DFT results

formula & space group & case & method & result & measured \\
\hline
L11 NiCu & R-3m & - & GGA-PBEsol & unit-cell edge length a 2.472 Å; unit cell dimension c 12.21 Å; ρ 9.424 g cm⁻³; mean nearest-neighbour distance 2.472 Å; minimum interatomic distance 2.472 Å & - \\
β-cobalt & - & (111)-oriented surface, 18.0 Å film & DFT-LDA & density of electronic states g(E) within roughly 0.2 eV on either side of the Fermi level 1.122 states/eV per atom; spin polarization ratio near the Fermi energy -68.37 %; maximum local spin moment 1.684 Bohr magnetons & - \\
AlGaAsSb & #8 & - & r²SCAN & mh* (harmonic average over directions) 0.132 m₀ & - \\
zincblende aluminum antimonide & - & - & HSE & calculated direct gap Eg,dir 2.097 eV & smallest direct gap = 2.3 eV (zincblende, 0 K, at zone centre) \\